First-principles data

Compound, System, Functional, Deformation energy of the surface [eV], Deformation energy of the adsorbate [eV], Interaction energy of the deformed adsorbate and surface [eV], Nonlocal dispersion term of the adsorption energy [eV], Zero-point energy change on adsorption [eV], Highest harmonic wavenumber of the adsorbate [cm-1]
"NH3 adsorption on OH- and H-covered Si(100)-2×1, one OH and one H per dimer, all OH on the same side of the row", "coverage 0.85 × 10¹⁴ cm⁻², molecular state", r²SCAN+rVV10, 0.16, 0.00, -0.88, -0.11, 0.10, 3582